First-principles data

Q: What does DFT (r2SCAN) give for BaLa2O4 (Fd-3m)?
A: The magnetic moment is 0.00 μ_B/atom.

Task: estimate the DFT (r2SCAN) result for strontium arsenate (Sr3(AsO4)2) (R-3m).
Answer: volume per atom 13.9 Å^3/atom

Q: What does r2SCAN+rVV10 give for Pt5Te6 (R-3m)?
A: The volume per atom is 23.5 Å^3/atom.

Q: What does DFT (r2SCAN) give for a (0001)-oriented surface of Sc2PdB3C3Bi (P-6)?
A: The surface energy γ is 1.49 J m-2.

Task: estimate the r2SCAN+U result for AlCrV2O8 (P-1).
Answer: energy of the lowest non-ferromagnetic order relative to the ferromagnetic state -1 meV per magnetic atom

Task: estimate the DFT (r2SCAN) result for Sr21La6O26 (Imm2).
Answer: volume per atom 17.6 Å^3/atom

Task: estimate the DFT (r2SCAN) result for a (110)-oriented surface of Ti5MoGa2H2 (P4/mmm).
Answer: surface energy γ 1.94 J m-2

Task: estimate the Boltzmann equation in r2SCAN result for CaTiTeO6 (P312) (temperature: 300).
Answer: κl,avg at T = 300 K (r²SCAN) 7.1 W/(m K), worst-direction phonon thermal conductivity kph at 300 K (Boltzmann transport, r2SCAN) 4.37 W/(m K), highest-to-lowest directional ratio of lattice thermal conductivity κl at 300 K obtained by solving the BTE with r2SCAN force constants 1.92, mean relative phonon linewidth at 300 K (BTE, r2SCAN) 1.73 % and proportion of κL due to wave-like phonon tunnelling at 300 K (Boltzmann equation, r2SCAN) 3.17 %

Task: estimate the DFT (PBEsol) result for delafossite AgRhO2 (R-3m).
Answer: bulk modulus K 166 GPa

Q: What does hybrid DFT (HSE06) give for Be2SiC2 (Ibca)?
A: The calculated energy band gap is 1.65 eV.

Task: estimate the r2SCAN+rVV10, for the best-conducting or the mean polarisation result for ZnHf4S8 (F-43m) (remark: above a zero of ε1 at 1.36 eV that is too damped to count).
Answer: energy of the lowest-lying plasmon mode for the most conducting or the mean polarization 20.12 eV

Task: estimate the DFT (r2SCAN) result for Zr5TaN5H2 (R3m).
Answer: crystallographic density Dx 8.18 g/cc, energy above the convex hull of competing phases 59 meV atom⁻¹, atomisation energy per atom 6.50 eV per atom and DOS at the Fermi level 0.32 per eV per atom

Task: estimate the DFT (r2SCAN) result for Sc2SeS (P-6m2).
Answer: volume per atom 19.3 Å^3/atom

Task: estimate the r2SCAN+rVV10 result for BaBiF (P4/nmm).
Answer: optical transmission window width above the lowest-energy plasmon 0.00 eV, spectral width of the hyperbolic region 2.86 eV, chroma √(a*² + b*²) 10, CIELAB lightness 82, red–green coordinate a* 5 and b* component in CIE L*a*b* color space 8

Task: estimate the phonons at Γ and the response to a field (r2SCAN) result for Ca6CBi2 (Fm-3m) (temperature: 900, bands: hse06, carriers: holes, doping: 19).
Answer: static dielectric constant used in AMSET 24.5 and effective PO phonon energy ħω_PO 21 meV

Task: estimate the DFT (r2SCAN) result for GaAlO3 (Cc).
Answer: volume per atom 13.8 Å^3/atom

Task: estimate the r2SCAN+D4 result for ScZr (R-3m).
Answer: crystallographic density Dx 4.74 g/cc, energy above the convex hull of competing phases 76 meV atom⁻¹ and DOS at the Fermi level 0.97 per eV per atom

Q: What does r2SCAN+rVV10 give for MgZn(CN2)2 (I-42d)?
A: The crystallographic density Dx is 2.66 g/cc, the energy above the convex hull of competing phases is 68 meV atom⁻¹ and the atomisation energy per atom is 5.17 eV per atom.

Task: estimate the hybrid DFT (HSE06) result for Cs3GaO3 (P21/c) (temperature: 300).
Answer: BTE-calculated κ_latt in the direction of easiest heat flow at 300 K (DFT-HSE06) 0.62 W/(m K), average isotopically pure lattice thermal conductivity at 300 K (BTE, HSE06) 0.50 W/(m K), fraction of the scattering of heat-carrying phonons arising from four-phonon (4ph) processes in an HSE06 Boltzmann transport calculation at 300 K 18.5 %, phonon mean free path at 50% cumulative lattice thermal conductivity at 300 K (BTE, HSE06) 2.4 nm, 300 K lattice thermal conductivity (LTC) along a from the Peierls–Boltzmann equation using HSE06 0.50 W/(m K) and κ_lat along the b axis at 300 K from the phonon Boltzmann equation in HSE06 0.45 W/(m K)

Q: What does r2SCAN+rVV10 give for Na2Sn2O3 (I213)?
A: The formation energy is -1.56 eV per atom.

Q: What does r2SCAN+rVV10 give for Sb2Se3 (P-3m1)?
A: The shear modulus G is 18 GPa and the tensile modulus is 45 GPa.

Q: What does DFT (r2SCAN) give for WC-type ZrSe (P-6m2)?
A: The bulk modulus K is 126 GPa.

Q: What does DFT (LDA) give for the (10-14) surface of Hf3VB8 (P6/mmm)?
A: The WF is 4.64 eV.

Q: What does DFT (r2SCAN) give for a (110)-oriented surface of Mn2Si (P4/nmm)?
A: The surface energy γ is 1.75 J m-2.